{"formula": "clean NiSi(010) (Pnma setting, b the shortest axis)", "case": "surface Si atom (bonded to 4 Ni and Si, and to C of the adsorbate; 0.1 Å above the adsorbate-free surface's top heavy atom) beside reacted CF2 (split into CF (on Ni and Si) and F (on Si)), 0.89 nm⁻² coverage", "xc": "PBEsol ΔSCF on r2SCAN+rVV10 geometries", "remark": "its lab check passed, but had no case like this; the thin slab distorts; the surface is metastable, as it has a lower form; other products may be lower", "Fermi-referenced Si 2p3/2 XPS binding energy calibrated to a single measured peak [eV]": 99.41, "ΔBE(Si 2p3/2) vs. the substrate peak [eV]": -0.35}
{"formula": "gaseous SnCl(NMe2)2", "case": "name: chlorobis(dimethylamido)tin", "xc": "ωB97M-V//ωB97X-D3(BJ)", "remark": "not checked against measurements; spin-contaminated", "vertical ionization potential [eV]": 7.41}
{"formula": "rhombohedral ZnInGaO4", "sg": "No. 160", "case": "Mg atom occupying an In lattice site (Mg_In), ordered structure, charge state -1, phonon-carrier scattering neglected, defect concentration 1×10²⁰ cm⁻³, directionally averaged", "xc": "r2SCAN + T-matrix and Boltzmann transport", "remark": "this method missed its lab check on dopants that give free carriers; the defect's scattering is probably a little low; the real, disordered material conducts heat much less well", "phonon thermal conductivity at room temperature with defect-induced force-constant changes but no mass difference [W/mK]": 23.4}
{"formula": "reaction between adsorbed Al(N(CH3)2)3 and adsorbed TiCl4 yielding Al(N(CH3)2)3Cl and TiCl3 adsorbates on aluminum-terminated Al3Ti(110)", "xc": "rev-vdW-DF2", "remark": "this method puts whole depositions too far uphill", "surface reaction energy ΔE, each adsorbate in its own cell [eV]": 0.55}